Simulation summary

## BiSbSe<sub>2</sub>Te, neutral Va<sub>Se</sub> (next to 2 Bi and 1 Sb) in a sheet, 20-atom simulation cell
PBEsol results
height between the outermost atoms: 7.161 Å
mean outward shift of the defect site's first shell of neighbours: -0.056 Å
largest shift of a host atom: 0.167 Å

## H<sub>2</sub>P<sub>2</sub>ZrO<sub>6</sub> (space group #164), 2D sheet, 1-layer-thick film
PBE+D3(BJ) results
height between the outermost atoms: 6.102 Å
lattice constant a: 5.469 Å

## ordered In<sub>0.75</sub>Ga<sub>0.25</sub>Se<sub>0.75</sub>S<sub>0.25</sub>, Pb<sub>In</sub> (next to 1 In and 3 Se) in a sheet, 8.33% Pb doping
PBE results
height between the outermost atoms: 5.516 Å
mean distance from the doped site to its 4 nearest neighbours: 2.888 Å
change in area per atom: 1.530 %

## TaSe<sub>2</sub> (tantalum diselenide), Sb<sub>Ta</sub> in a sheet, 14.3% Sb doping
PBE results
height between the outermost atoms: 3.420 Å
mean distance from the doped site to its 6 nearest neighbours: 2.807 Å
change in area per atom: 3.913 %

## Mo<sub>3</sub>S<sub>4</sub>Se<sub>2</sub>, neutral Va<sub>S</sub> (site 2 of 4) in a sheet, 27-atom simulation cell
PBEsol results
height between the outermost atoms: 3.491 Å
mean outward shift of the defect site's first shell of neighbours: -0.015 Å
largest shift of a host atom: 0.068 Å

## Ga<sub>3</sub>Te<sub>2</sub>Se, Bi<sub>Se</sub> (site 1 of 2) in a sheet, 25% Bi doping
PBEsol results
height between the outermost atoms: 5.510 Å
mean distance from the doped site to its 3 nearest neighbours: 2.713 Å
change in area per atom: -0.025 %

## MoS<sub>2</sub> (molybdenum disulfide), neutral Va<sub>S</sub> in a sheet, biaxial strain ε<sub>∥</sub> = +1.5%, cell size 36 atoms
LDA results
height between the outermost atoms: 3.121 Å
mean outward shift of the defect site's first shell of neighbours: -0.010 Å
largest shift of a host atom: 0.068 Å

## Sb<sub>2</sub>Se<sub>2</sub>Te, neutral Va<sub>Sb</sub> (next to 3 Se and 3 Te) in a sheet, 35-atom simulation cell
LDA results
height between the outermost atoms: 6.897 Å
mean outward shift of the defect site's first shell of neighbours: -0.194 Å
largest shift of a host atom: 0.435 Å

## Ga<sub>2</sub>Al<sub>4</sub>Te<sub>3</sub>Se<sub>3</sub>, Pb<sub>Ga</sub> (next to 1 Al and 3 Se) in a sheet, 25% Pb doping
PBE results
height between the outermost atoms: 5.151 Å
mean distance from the doped site to its 4 nearest neighbours: 2.914 Å
change in area per atom: 3.392 %

## WSTe, Sb<sub>Te</sub> in a sheet, 25% Sb doping
PBE results
height between the outermost atoms: 3.439 Å
mean distance from the doped site to its 3 nearest neighbours: 2.799 Å
change in area per atom: 1.319 %

## brucite MgH<sub>2</sub>O<sub>2</sub> (space group #164), 2D sheet, 5L
PBE+D3(BJ) results
height between the outermost atoms: 22.40 Å
mean spacing of the layers: 4.598 Å

## As<sub>2</sub>S<sub>3</sub> (arsenic trisulfide), neutral Va<sub>S</sub> (site 1 of 6) in a sheet, 20-atom simulation cell
PBEsol results
height between the outermost atoms: 2.704 Å
mean outward shift of the defect site's first shell of neighbours: -0.378 Å
largest shift of a host atom: 1.163 Å

## WTe<sub>2</sub> (tungsten ditelluride), Br<sub>Te</sub> (site 1 of 2) in a sheet, 12.5% Br doping
PBEsol results
height between the outermost atoms: 4.224 Å
mean distance from the doped site to its 3 nearest neighbours: 2.731 Å
change in area per atom: -0.662 %

## Pb<sub>3</sub>Si<sub>2</sub>C<sub>3</sub>, As<sub>Pb</sub> (next to 1 C) in a sheet, 8.33% As doping
PBE results
height between the outermost atoms: 11.98 Å
mean distance from the doped site to its nearest neighbour: 2.078 Å
change in area per atom: -0.644 %

## ordered Sr<sub>0.5</sub>Ca<sub>0.5</sub>H<sub>2</sub>, slab model of the (010) surface, about 14 Å thick, orientation given in the ordered crystal's axes, with chlorine in place of the outermost hydrogen
PBEsol results
height between the outermost atoms: 14.01 Å
distance from a replaced site to the nearest atom of the rest of the film: 2.788 Å

## ordered In<sub>0.5</sub>Ga<sub>0.5</sub>O, Cd<sub>In</sub> in a sheet, 11.1% Cd doping
PBE results
height between the outermost atoms: 5.435 Å
mean distance from the doped site to its 3 nearest neighbours: 2.122 Å
change in area per atom: -0.064 %

## ordered W<sub>0.5</sub>Mo<sub>0.5</sub>S<sub>2</sub>, neutral Va<sub>Mo</sub> in a sheet, 36-atom simulation cell
PBE results
height between the outermost atoms: 3.161 Å
mean outward shift of the defect site's first shell of neighbours: 0.067 Å
largest shift of a host atom: 0.080 Å

## BiSbTe<sub>3</sub>, neutral Va<sub>Te</sub> (next to 1 Bi and 2 Sb) in a sheet, 20-atom simulation cell
PBEsol results
height between the outermost atoms: 7.368 Å
mean outward shift of the defect site's first shell of neighbours: -0.053 Å
largest shift of a host atom: 0.116 Å

## MoSe<sub>2</sub> (molybdenum diselenide), neutral Va<sub>Mo</sub> in a sheet, biaxial strain ε<sub>∥</sub> = -1%, cell size 36 atoms
PBE results
height between the outermost atoms: 3.367 Å
mean outward shift of the defect site's first shell of neighbours: -0.039 Å
largest shift of a host atom: 0.039 Å

## ordered Hf<sub>0.5</sub>Ti<sub>0.5</sub>Te<sub>2</sub>, neutral Va<sub>Hf</sub> in a sheet, 36-atom simulation cell
PBEsol results
height between the outermost atoms: 3.604 Å
mean outward shift of the defect site's first shell of neighbours: -0.119 Å
largest shift of a host atom: 0.234 Å

## ordered Mg<sub>0.5</sub>Zn<sub>0.5</sub>H<sub>2</sub>O<sub>2</sub> (space group #10), 2D sheet, 2L
PBE+D3(BJ) results
height between the outermost atoms: 8.618 Å
mean spacing of the layers: 4.597 Å

## HgSiCSe, neutral Va<sub>Si</sub> in a sheet, biaxial strain ε<sub>∥</sub> = +1.5%, cell size 36 atoms
PBE results
height between the outermost atoms: 3.922 Å
mean outward shift of the defect site's first shell of neighbours: 0.875 Å
largest shift of a host atom: 0.875 Å

## WSSe, neutral Se vacancy (site 3 of 3) in a sheet, 27-atom cell
PBE results
height between the outermost atoms: 3.423 Å
mean outward shift of the defect site's first shell of neighbours: -0.042 Å
largest shift of a host atom: 0.113 Å

## Sc<sub>2</sub>SeTe<sub>2</sub>, Ge<sub>Sc</sub> (3-fold site) in a sheet, 12.5% Ge doping
PBEsol results
height between the outermost atoms: 6.750 Å
mean distance from the doped site to its 3 nearest neighbours: 2.553 Å
change in area per atom: -1.470 %

## C, P substituting for C in a sheet, 3.12% P
PBE results
height between the outermost atoms: 1.299 Å
mean distance from the doped site to its 3 nearest neighbours: 1.765 Å
change in area per atom: 1.003 %

## BiSb<sub>3</sub>Se<sub>2</sub>Te<sub>4</sub>, neutral Sb<sub>Te</sub> (site 1 of 4) in a sheet, 20-atom simulation cell
PBE results
height between the outermost atoms: 7.204 Å
mean outward shift of the defect site's first shell of neighbours: -0.088 Å
largest shift of a host atom: 0.173 Å

## ordered InSe<sub>0.5</sub>S<sub>0.5</sub>, neutral In<sub>Se</sub> in a sheet, 36-atom simulation cell
PBE results
height between the outermost atoms: 6.826 Å
mean outward shift of the defect site's first shell of neighbours: -0.253 Å
largest shift of a host atom: 0.366 Å

## GeSb<sub>2</sub>SeTe<sub>3</sub>, neutral Ge<sub>Te</sub> (next to 3 Ge and 3 Sb) in a sheet, 28-atom simulation cell
PBE results
height between the outermost atoms: 10.78 Å
mean outward shift of the defect site's first shell of neighbours: -0.187 Å
largest shift of a host atom: 0.247 Å

## GeGa<sub>2</sub>Te<sub>4</sub>, neutral Va<sub>Te</sub> (next to 6 Ga) in a sheet, 28-atom simulation cell
PBEsol results
height between the outermost atoms: 10.45 Å
mean outward shift of the defect site's first shell of neighbours: 0.153 Å
largest shift of a host atom: 0.290 Å

## ordered Hf<sub>0.5</sub>Zr<sub>0.5</sub>S<sub>1.5</sub>Te<sub>0.5</sub>, neutral Va<sub>Zr</sub> in a sheet, 36-atom simulation cell
r2SCAN results
height between the outermost atoms: 3.648 Å
mean outward shift of the defect site's first shell of neighbours: 0.151 Å
largest shift of a host atom: 0.457 Å

## WSe2, neutral Se vacancy in a sheet, 36-atom cell
PBEsol results
height between the outermost atoms: 3.527 Å
mean outward shift of the defect site's first shell of neighbours: -0.050 Å
largest shift of a host atom: 0.151 Å

## ordered Ge<sub>0.5</sub>Sn<sub>0.5</sub>I<sub>2</sub>, Ag<sub>Sn</sub> in a sheet, 25% Ag doping
PBE results
height between the outermost atoms: 3.712 Å
mean distance from the doped site to its 6 nearest neighbours: 3.099 Å
change in area per atom: -3.077 %